With r²SCAN+rVV10, we obtain for Cu4Zn3Ga2 [R-3m, no. 166] a magnetic moment of 0.0 μB/atom. With r²SCAN+rVV10, we obtain for CsEuAsS3 [P21/c, no. 14] (remark: the magnetic order is undecided) a magnetic moment of 1.2 μB/atom. With r²SCAN+rVV10, we obtain for cubic perovskite AgZnF3 a magnetic moment of 0.0 μB/atom. With r²SCAN+rVV10, we obtain for PdTe [R-3m, no. 166] a magnetic moment of 0.0 μB/atom. Calculations on HgCdTe2 [R3m] with r²SCAN+rVV10 yield a magnetic moment of 0.0 μB/atom. Calculations on Mg3In2S6 [C2/m, no. 12] with r²SCAN yield a magnetic moment of 0.0 μB/atom. With r²SCAN, we obtain for ordered In1.75Ga0.25O3 [C2/c, no. 15] a magnetic moment of 0.0 μB/atom. Calculations on LaPtSn2 [Cmcm, no. 63] with r²SCAN+rVV10 yield a magnetic moment of 0.0 μB/atom. With r²SCAN, we obtain for Mn2FeGe3 [P3, no. 143] a magnetic moment of 0.0 μB/atom. Calculations on In24V7AsO56 [Fmm2] with r²SCAN yield a magnetic moment of 0.0 μB/atom. Calculations on BaCu2Sb2 [P4/nmm] with r²SCAN+rVV10 yield a magnetic moment of 0.0 μB/atom. Calculations on La27Ir17Ga [P1, no. 1] with r²SCAN (remark: the magnetic order is undecided) yield a magnetic moment of 0.0 μB/atom. Calculations on LaNi4Ga6 [P-6m2] with r²SCAN yield a magnetic moment of 0.0 μB/atom. Calculations on Ga15AlTe8Se32 [I-4, no. 82] with HSEsol yield a magnetic moment of 0.0 μB/atom. With r²SCAN, we obtain for Pd5Se4 [I4/m, no. 87] a magnetic moment of 0.0 μB/atom. Calculations on ScPdSn [P-62c, no. 190] with r²SCAN yield a magnetic moment of 0.0 μB/atom. Calculations on Tm2PbTe [R-3m, no. 166] with r²SCAN+rVV10 (remark: 4f moments left out) yield a magnetic moment of 0.0 μB/atom. With r²SCAN+rVV10, we obtain for CuCd4Zn3Sn8Sb16 [I-4, no. 82] a magnetic moment of 0.0 μB/atom. Calculations on Ti5AgSn3 [P63/mcm, no. 193] with r²SCAN+rVV10 (remark: the magnetic order is undecided) yield a magnetic moment of 0.2 μB/atom. With r²SCAN, we obtain for DyRh2P2 [P4/nmm, no. 129] (remark: 4f moments left out) a magnetic moment of 0.0 μB/atom. With r²SCAN, we obtain for TaCu3 [Pmmn] a magnetic moment of 0.0 μB/atom. With r²SCAN+rVV10, we obtain for Dy3Sb2Te [Immm, no. 71] (remark: 4f moments left out) a magnetic moment of 0.0 μB/atom. Calculations on TiV2C2 [R-3m, no. 166] with r²SCAN yield a magnetic moment of 0.0 μB/atom. Calculations on RhSe2Cl7 [P21/c] with r²SCAN+rVV10 yield a magnetic moment of 0.0 μB/atom.